Calculated properties

DFT (LDA) predicts that Sn2Ge2AsS2Cl [Pm] has a ΔE_mix vs. Pm Sn4AsS2Cl and Pm Ge4AsS2Cl of 4.143 meV atom⁻¹.